Computed values

Within r²SCAN, an indium dopant on a magnesium site (InMg) in MgZn7Se8 (F-43m) (ordered alloy) is found to have a distance from the In atom to its nearest neighbour, Se (charge +1) of 2.56 Å and a displacement of the In atom from the lattice site (charge +1) of 0.02 Å.